Within DFT-HSE06, an aluminum atom occupying a silicon lattice site in quartz (silica) [P3$_{2}$21] (ground-state configuration in each charge state) (remark: not checked against measurements) is found to have a lowest principal value of the elastic dipole (positive if it expands the crystal) (charge -1, Fermi level at the valence band top) of 0.7 eV, a middle principal value of the elastic dipole (positive if it expands the crystal) (charge -1, Fermi level at the valence band top) of 1.6 eV and a highest principal value of the elastic dipole (positive if it expands the crystal) (charge -1, Fermi level at the valence band top) of 4.2 eV. A Zn atom (bonded to 5 O at 1.92 to 2.35 Å) in low-density amorphous structure of InGaZnO$_{4}$ at 5.53 grams per cubic centimetre (quenched structure 3, no defects) was studied in LAK on r2SCAN geometries (remark: such values missed their lab check; a learned potential made the glass), where its quadrupole coupling C_Q of ⁶⁷Zn equals 15.7 MHz. F on S's site in free-standing monolayer 2H-WS2 was studied in rev-vdW-DF2 (remark: a lower bound, as the guest's own compounds aren't counted; not checked against measurements), where its formation energy when neutral (W-rich, with F from F2 gas) equals -1.30 eV and its formation energy when neutral (S-rich, with F from F2 gas) equals -0.06 eV. A Ru vacancy at the coherent (10$\bar{1}$2) twin boundary in ruthenium [P6$_{3}$/mmc] was studied in PBEsol on r2SCAN geometries (remark: not checked against measurements; the reference site may not be converged), where its segregation energy (on the tighter site in the fault plane, negative if bound) equals -1.208 eV. The band of the Si-H stretch of SiH bonded to Ge and two Si (one mode per cell) at the reacting site after the step Si2H6(g) → Si2H5* + H* (at the two atoms of one dimer (bare Si and bare Ge)) on (001) face of silicon (2×1 structure, rest of the surface covered with H) (2.4 nm² surface cell) was studied in rev-vdW-DF2 (remark: not checked against measurements; the product may have lower forms), where its infrared intensity (per cell, field normal to the surface) equals 11 km/mol. Within DFT-r2SCAN, C on O's site next to a vacancy of O in monoclinic HfO2 [P21/c] (in its lowest form at each charge) (remark: not checked against measurements) is found to have a relaxation volume (charge -1, Fermi level at the valence band top) of 6.3 Å³ and a relaxation volume (charge -1, Fermi level at the conduction band bottom) of 5.4 Å³.